Task: estimate the DFT (PBEsol) result for Zn4SSe2Te (space group Pmm2, #25) (remark: doubtful).
Answer: ε_∞ (isotropic average) 7.631, average κ_L at room temperature 11.12 W/(m K), average lattice thermal conductivity of the isotopically pure crystal at room temperature 11.52 W/(m K) and mean long-wavelength refractive index 2.762

Q: What does DFT (PBEsol) give for K3RbBeAs2 (space group R3m, #160) (constrained to the K3RbBeP2 lattice) (remark: doubtful)?
A: The ε_∞ (isotropic average) is 4.729 and the mean long-wavelength refractive index is 2.175.

Q: What does r2SCAN meta-GGA give for Cs2KAc3Te6 (space group C2/m, #12)?
A: The ε_∞ (isotropic average) is 5.033 and the mean long-wavelength refractive index is 2.244.

Q: What does DFT (PBEsol) give for Ba6MgZnO8 (space group R32, #155)?
A: The ε_∞ (isotropic average) is 4.347, the mean long-wavelength refractive index is 2.085 and the linear birefringence (e-ray index minus o-ray index) is 0.013.

Q: What does r2SCAN meta-GGA give for InAu2AsS4 (space group P1, #1) (at 6 GPa) (remark: doubtful)?
A: The ε_∞ (isotropic average) is 11.60 and the mean long-wavelength refractive index is 3.406.

Q: What does DFT (PBEsol) give for LiNbPtCd (space group F-43m) (remark: doubtful)?
A: The ε_∞ (isotropic average) is 27.86 and the mean long-wavelength refractive index is 5.279.

Q: What does r2SCAN meta-GGA give for LiSr2AgO4 (space group P4/mmm) (remark: doubtful)?
A: The ε_∞ (isotropic average) is 4.387 and the mean long-wavelength refractive index is 2.095.

Q: What does DFT (PBEsol) give for Cs2KRbAu4Se4 (space group Imm2, #44)?
A: The ε_∞ (isotropic average) is 4.880 and the mean long-wavelength refractive index is 2.209.

Q: What does PBEsol+D3(BJ) give for SrCa2As2 (space group P-3m1, #164) (+2.4% equibiaxial strain in (0001))?
A: The ε_∞ (isotropic average) is 7.623, the mean long-wavelength refractive index is 2.761 and the linear birefringence (e-ray index minus o-ray index) is 0.127.

Q: What does EV93 give for AlNbO4 (aluminum niobate) (space group F-43m, #216)?
A: The ε_∞ (isotropic average) is 2.279, the mean long-wavelength refractive index is 1.510 and the linear birefringence (e-ray index minus o-ray index) is 0.000.

Task: estimate the DFT (PBEsol) result for KGaGeSe4 (space group I-4).
Answer: ε_∞ (isotropic average) 5.970, mean long-wavelength refractive index 2.443 and linear birefringence (e-ray index minus o-ray index) -0.075

Task: estimate the r2SCAN meta-GGA result for Cd3ZnS4 (space group P-43m).
Answer: ε_∞ (isotropic average) 5.511, mean long-wavelength refractive index 2.348 and linear birefringence (e-ray index minus o-ray index) 0.000

Task: estimate the DFT (PBEsol) result for Ba2Ag5SbSe5S (space group Cm, #8) (remark: doubtful).
Answer: ε_∞ (isotropic average) 11.47 and mean long-wavelength refractive index 3.386

Q: What does r2SCAN meta-GGA give for NaAg3Cl3Br (space group P4/mmm, #123)?
A: The ε_∞ (isotropic average) is 4.119 and the mean long-wavelength refractive index is 2.030.

Q: What does DFT (PBEsol) give for Ag3NbS2TeSe (space group Cm, #8)?
A: The ε_∞ (isotropic average) is 6.294 and the mean long-wavelength refractive index is 2.509.

Task: estimate the r2SCAN+D3(BJ)-ATM result for Ca2MgSe3 (space group Immm, #71).
Answer: ε_∞ (isotropic average) 5.370 and mean long-wavelength refractive index 2.317

Q: What does DFT (PBEsol) give for NaIn2I3 (space group Immm, #71) (-4.5% equibiaxial strain in (010))?
A: The ε_∞ (isotropic average) is 7.349 and the mean long-wavelength refractive index is 2.711.

Q: What does DFT (PBEsol) give for CdZnSe2 (space group P-4m2) (+1% biaxial strain in the (001) plane) (remark: doubtful)?
A: The ε_∞ (isotropic average) is 8.580 and the mean long-wavelength refractive index is 2.929.

Q: What does DFT (PBEsol) give for BaSr2WO6 (space group C2/m, #12)?
A: The ε_∞ (isotropic average) is 4.412 and the mean long-wavelength refractive index is 2.100.

Task: estimate the r2SCAN meta-GGA result for Cd4S2SeTe (space group I-42m, #121) (remark: doubtful).
Answer: ε_∞ (isotropic average) 6.364 and mean long-wavelength refractive index 2.523

Q: What does r2SCAN meta-GGA give for Ga2SSe2 (space group I41md, #109)?
A: The ε_∞ (isotropic average) is 5.129, the mean long-wavelength refractive index is 2.265 and the linear birefringence (e-ray index minus o-ray index) is -0.044.

Task: estimate the EV93 result for Rb2ZnI3Cl (space group Immm, #71).
Answer: ε_∞ (isotropic average) 3.533 and mean long-wavelength refractive index 1.880

Task: estimate the r2SCAN meta-GGA result for Ca4Ga6O13 (space group I-43m, #217).
Answer: ε_∞ (isotropic average) 2.887, mean long-wavelength refractive index 1.699 and linear birefringence (e-ray index minus o-ray index) 0.000

Q: What does r2SCAN meta-GGA give for LaSCl (lanthanum sulfide chloride) (space group Pnma, #62)?
A: The ε_∞ (isotropic average) is 5.672 and the mean long-wavelength refractive index is 2.382.